Computed values

trigonal NbSn₃TiS₁₀ [P3m1], neutral point defect S_Sn (site 1 of 3), 45 atoms/cell by DFT-LDA -> density of states within about 0.4 eV of the Fermi level 0.241 states/eV per atom
cubic AlTa₄S₈ [F4̄3m], Ta-site vanadium, with 6.25% vanadium by DFT (r2SCAN) (remark: doubtful: the cells may differ in a second way, such as a distortion that only some of them made, so their differences needn't come from the stated change) -> density of states within about 0.4 eV of the Fermi level 0.321 states/eV per atom
triclinic ordered Mg₀.₇₅Zn₀.₂₅Ga [P1̄], neutral point defect Ga_Zn, 32 atoms/cell by hybrid DFT (HSE06) -> density of states within about 0.4 eV of the Fermi level 0.311 states/eV per atom
Zr6RhAl2 [P-62m], Hg substituting for Al, 1 in 6 by r2SCAN+SOC -> density of states within about 0.4 eV of the Fermi level 1.008 states/eV per atom
NbCo4Ni [F-43m], neutral Nb-on-Co antisite, 24-atom cell by hybrid DFT (HSE06) -> density of states within about 0.4 eV of the Fermi level 0.354 states/eV per atom, spin polarisation near the Fermi level -24.95 %, net spin moment of the cell 22.64 μB, largest spin moment on one atom 2.062 μB
rhombohedral NbTa₂VC₄ [R3m], neutral point defect Vac_Nb, 32 atoms/cell by DFT (PBEsol) -> density of states within about 0.4 eV of the Fermi level 0.351 states/eV per atom
TiCuAl4 [I4/mmm], Zr substituting for Ti, 1 in 4 by rVV10 -> density of states within about 0.4 eV of the Fermi level 0.810 states/eV per atom
inverse perovskite PbYb₃O by HSEsol+SOC -> density of states within about 0.4 eV of the Fermi level 0.100 states/eV per atom
Ba3SrPt3 [R-3] by vdW-DF3-opt1 -> density of states within about 0.4 eV of the Fermi level 0.498 states/eV per atom
triclinic NbMo₂TiC₄ [P1̄], neutral point defect V_C (next to 3 Mo, 2 Nb and 1 Ti), 32 atoms/cell by DFT (PBEsol) -> density of states within about 0.4 eV of the Fermi level 0.336 states/eV per atom
Sc2Mn3Al [R-3m] by hybrid DFT (HSE06) -> density of states within about 0.4 eV of the Fermi level 0.535 states/eV per atom
tetragonal Ti₂MgO₄ [I4₁/amd], point defect Pb_Ti, site fraction 1/8 by hybrid DFT (HSE06) -> density of states within about 0.4 eV of the Fermi level 0.005 states/eV per atom, net spin moment of the cell 6 μB, largest spin moment on one atom 1.079 μB
hexagonal Zr₃O [P6₃22], point defect Nb_Zr, site fraction 1/18 by DFT (PBEsol) -> density of states within about 0.4 eV of the Fermi level 0.688 states/eV per atom
tetragonal PtFe₂Mn [I4/mmm], point defect Cu_Fe, site fraction 1/18 by DFT (PBEsol) (remark: not the ground state) -> density of states within about 0.4 eV of the Fermi level 1.128 states/eV per atom, spin polarisation near the Fermi level -0.91 %, net spin moment of the cell 74.98 μB, largest spin moment on one atom 3.131 μB
tetragonal ordered SrPd₂Ga₁.₅Al₀.₅ [P4̄m2], neutral point defect V_Sr, 40 atoms/cell by r2SCAN+SOC -> density of states within about 0.4 eV of the Fermi level 0.480 states/eV per atom
Ti3NbN4 [Pm-3m], Bi substituting for Nb, 1 in 4 by DFT (r2SCAN) -> density of states within about 0.4 eV of the Fermi level 0.406 states/eV per atom
tetragonal Al₄Pt₃IrY₂ [P4̄m2], neutral point defect V_Al (site 2 of 3), 40 atoms/cell by DFT (r2SCAN) -> density of states within about 0.4 eV of the Fermi level 0.501 states/eV per atom
monoclinic AuSrSbSe₃ [P2₁/m], neutral point defect V_Sb, 24 atoms/cell by DFT (r2SCAN) -> density of states within about 0.4 eV of the Fermi level 0.329 states/eV per atom
monoclinic Cu₆As₂PS₇ [Pm], distant pair by DFT (r2SCAN) -> density of states within about 0.4 eV of the Fermi level 0.302 states/eV per atom, interaction energy of the pair (negative for attraction) -0.100 eV
monoclinic NbTa₄Hf₃C₈ [P2/m], point defect Sc_Ta (site 1 of 3), site fraction 1/8 by DFT (r2SCAN) -> density of states within about 0.4 eV of the Fermi level 0.240 states/eV per atom
tetragonal Pt₁₂CrMg₃ [P4/mmm], point defect Ca_Mg (site 1 of 2), site fraction 1/6 by DFT (PBEsol) -> density of states within about 0.4 eV of the Fermi level 0.821 states/eV per atom, spin polarisation near the Fermi level 17.55 %, net spin moment of the cell 3.514 μB, largest spin moment on one atom 2.220 μB
Au7Ag5 [C2/m], Zn substituting for Ag (next to 5 Ag and 7 Au), 1 in 15 by DFT (PBEsol) (remark: doubtful) -> density of states within about 0.4 eV of the Fermi level 0.246 states/eV per atom
hexagonal Hg₂Ca [P6/mmm] by r2SCAN+SOC -> density of states within about 0.4 eV of the Fermi level 0.403 states/eV per atom
tetragonal SnGe₄C [I4̄m2], point defect As_Ge (next to 2 Ge and 2 Sn), site fraction 1/20 by hybrid DFT (HSE06) -> density of states within about 0.4 eV of the Fermi level 0.125 states/eV per atom